The point defect P_Bi in ferroelectric SBT was studied in HSE06 (remark: a further charge may be stable), where its highest stable charge equals 2 e and its lowest stable charge equals 0.00 e.
Within HSE06-D3(BJ)//r²SCAN+rVV10, the reaction Pd* + Cl* + C2H6(g) → Pd(C2H5)* + HCl(g) at a top Pd atom (originally bonded to 4 Cl) on α-PdCl2(110) (1.55 nm² cell) (remark: not checked against measurements) is found to have a reaction energy of the ligand's uptake of 1.69 eV.
Within r²SCAN, an O atom (bonded to 3 In and 1 Zn; 3.77 Å from the defect) at interstitial H (charge -1; as a hydroxyl; nearest metals Zn at 2.5 Å, Zn at 2.6 Å, Zn at 2.6 Å, Zn at 2.6 Å and In at 2.7 Å) in amorphous oxide with a metal composition of In:Ga:Zn = 1:1:2 (remark: such values missed their lab check; a learned potential made the glass; it may ionize in a larger cell; metals trap two of the electrons, and in HSE06 such forms are almost never as stable as charge +1; includes a lasting rearrangement of the glass) is found to have a quadrupole coupling C_Q of ¹⁷O of 1.83 MHz and a field-gradient asymmetry η of 0.49.
Within B3LYP-D4/C-PCM, the first intermediate in the aqueous cleavage of the Si-O bond of Si(OH)2F-OSiH3 (a cluster model of SiO2) by OH⁻ (6 further explicit waters, etchant at 1 mol/L, associative path; at this point: adduct) is found to have a Si-O distance (bond to the leaving group) of 1.669 Å.
Within PBEsol on r²SCAN geometries, Ta_i diffusion in hexagonal zirconium diboride in P6/mmm (remark: not checked against measurements) is found to have a migration barrier (within the (001) plane) of 1.62 eV and a upper bound on the migration barrier (in all three dimensions) of 1.94 eV.
Within rev-vdW-DF2, the band of the Mo-O stretch of O bonded to three Mg and Mo (mixed with the symmetric Mg-O stretch of O bonded to three Mg and Mo; skeletal bend at Mg bonded to six O; one mode per cell) at the reacting site after the step O-H* + MoO2Cl2 → O-MoO2Cl* + HCl on hydroxylated MgO(111), with 13.1 bridging OH per nm² (0.9 nm² cell) (remark: not checked against measurements; the product may have lower forms) is found to have an infrared intensity (per cell, field normal to the surface) of 93 km/mol.
An O atom (bonded to 3 In; 3.31 Å from the defect) at interstitial H (charge -1; as a hydroxyl; nearest metals In at 2.5 Å, In at 2.6 Å, In at 2.7 Å, In at 2.9 Å and In at 3.0 Å) in amorphous In2O3 (a-In2O3) was studied in HSE06 on r²SCAN geometries (remark: such values missed their lab check; a learned potential made the glass; it may ionize in a larger cell; metals trap two of the electrons, and in HSE06 such forms are almost never as stable as charge +1), where its quadrupole coupling C_Q of ¹⁷O equals 4.17 MHz.
Al_Zr-C_O in m-zirconium dioxide (charge +1, on the O site with 3 Zr at 2.05 to 2.16 Å, atom: C with 2 O at 1.44 to 1.49 Å, 1 Al at 1.92 Å and 1 Zr at 2.39 Å, part of the defect) was studied in PBEsol ΔSCF on r²SCAN geometries (remark: such values missed their lab check; less sure, as charge may have moved towards the hole), where its core-level C 1s binding-energy shift (relative to interstitial C at charge +4) equals -6.67 eV.